DFT results

| Compound | Symmetry | Theory | Remark | Heat of formation [eV atom⁻¹] | observed |
|---|---|---|---|---|---|
| Hf3VN4 | P-6m2 | GGA-PBEsol | - | -1.58 | - |
| Ni3Sn-type AlLa<sub>3</sub> | - | r²SCAN | - | -0.27 | - |
| L12 Co<sub>3</sub>Nb | - | GGA-PBEsol | - | -0.21 | Co3Nb (phase not stated): formation enthalpy -14.1 kcal/mol, or -0.153 eV/atom (298 K) |
| AlCuMg | Imma | r2SCAN+SOC | - | -0.21 | - |
| Ir2CuZn3 | Cmmm | HSE | - | -0.26 | - |
| Pb<sub>2</sub>Se<sub>3</sub> | R-3m | vdW-DF-cx | doubtful: it includes the strain energy of another functional's geometry | -0.28 | - |
| MgBeHg2S4 | I-42m | HSE | - | -0.78 | - |
| N<sub>3</sub>NbTa<sub>2</sub> | P-62c | LDA | doubtful: it includes the strain energy of another functional's geometry | -1.56 | - |
| AgMo<sub>3</sub>NbTa | Cmm2 | PET-MAD-S 1.6 (machine-learned potential) | - | 0.14 | - |
| PbS<sub>2</sub>Sn | P4/mmm | SCAN | - | -0.51 | - |
| La<sub>4</sub>Lu<sub>2</sub>O<sub>9</sub> | P-3m1 | r2SCAN+D3(BJ)-ATM | - | -3.71 | - |
| CsLi2Sb | Pmmn | LDA | - | -0.63 | - |
| Al<sub>2</sub>C<sub>4</sub>Ti<sub>5</sub>V | P3m1 | r²SCAN | - | -0.89 | - |
| chalcopyrite As<sub>2</sub>CdGe | - | AM05 | - | -0.07 | formation enthalpy -64.8 kJ/mol, or -0.168 eV/atom |
| HfPdZr<sub>2</sub> | P4/mmm | HSE | - | -0.38 | - |
| MgAgAs-type LuNiSb | - | GGA-PBEsol | - | -0.90 | - |
| AlH<sub>5</sub>K<sub>2</sub> | P4/mmm | BLYP | doubtful: it includes the strain energy of another functional's geometry | -0.30 | - |
| CoGaGe | F-43m | HSE | - | 0.03 | - |
| As<sub>2</sub>CdGe<sub>2</sub> | R-3m | r2SCAN+rVV10+SOC | - | 0.02 | - |
| CaScNi2Al4 | Amm2 | WC | doubtful: it includes the strain energy of another functional's geometry | -0.55 | - |
| Br<sub>6</sub>CdKSb | P312 | r²SCAN | - | -1.22 | - |
| ordered Mg<sub>0.6</sub>Zn<sub>0.4</sub> | P-3m1 | HSE | doubtful: it includes the strain energy of another functional's geometry | -0.02 | - |
| AuPd<sub>4</sub>Sc | F-43m | r²SCAN | - | -0.49 | - |
| Al<sub>4</sub>As<sub>4</sub>GaSb | I-4m2 | r²SCAN | - | -0.50 | - |
| KRb2TlCl6 | R-3, rhombohedral | GGA-PBEsol | - | -1.54 | - |
| CdPbSSe | P6<sub>3</sub>mc | HSE | - | -0.55 | - |
| FLaPbS<sub>2</sub> | P4/nmm | HSE | - | -1.93 | - |
| AuCoOSr<sub>2</sub> | P4/mmm | r²SCAN | - | -1.10 | - |
| BKO<sub>4</sub>Ti | I-4 | GGA-PBEsol | - | -2.71 | - |
| palmierite-type Ba<sub>3</sub>Nb<sub>2</sub>O<sub>8</sub> | R-3m | r²SCAN | - | -3.16 | - |
| Rb2GeF4Br2 | I4/mmm | r²SCAN | - | -2.44 | - |
| BGa<sub>3</sub>P<sub>4</sub> | Pmm2 | PET-OMAD-S (machine-learned potential) | - | -0.30 | - |